Calculated properties

crystal	space group	case	functional	remark	result
Fe2NbTi3	P4/mmm	-	SevenNet-0 (machine-learned potential)	without LO-TO splitting	highest-frequency Γ mode without LO–TO splitting 277 1/cm
Na2TiF6 (sodium hexafluorotitanate)	P-31m	-	MS-B86bl	-	ΔE_f -3.08 eV atom⁻¹
Ga2TeS	P3m1	P3m1 order with 17% unlike pairs	r²SCAN+D3(BJ)	-	ΔE_f -0.54 eV atom⁻¹
CrInFBrCl	Pmm2	ferromagnetic	DFT-r2SCAN	-	ΔE_f -1.53 eV atom⁻¹